DyAsS (Pnma) by r2SCAN → solar absorptance α<sub>s</sub> (opaque) 54 %, T<sub>lum</sub> (film thickness 10 nm) 38 %, spectral width of the hyperbolic regime 0.00 eV, mean imaginary part of the interband dielectric function from 800 to 2500 nm 21
Ba7Ru4O15Br2 (R-3m) by r2SCAN → volume magnetization μ<sub>0M</sub> 0.045 T, spin polarization at the Fermi level 100 %
francium rubidium fluoride (Fr<sub>2</sub>RbF<sub>3</sub>) (Immm) by r2SCAN + SOC → electronic band gap at the r2SCAN+SOC level 5.25 eV
HfRhIn intermetallic (P-62m) by r2SCAN → hafnium 5d density of states at the Fermi energy per eV per hafnium atom 0.53, rhodium 4d density of states at the Fermi energy per eV per rhodium atom 0.41, indium 5s density of states at the Fermi energy per eV per indium atom 0.017, indium 5p density of states at the Fermi energy per eV per indium atom 0.33
calcium nitride (Pbcn) by r2SCAN → distance between the nearest calcium and nitrogen atoms 2.39 angstrom
cesium sodium scandium chloride (Cs3NaSc2Cl9) (P-3m1, No. 164) by HSE06 → computed energy band gap 0.00 eV
Sc<sub>5</sub>Rh<sub>4</sub>Sn intermetallic (P4/mmm) by r2SCAN → formation enthalpy -0.96 eV per atom
Sc<sub>6</sub>PTe<sub>5</sub> (C2/m) by r2SCAN → DOS at E<sub>F</sub> 0.54 per eV per atom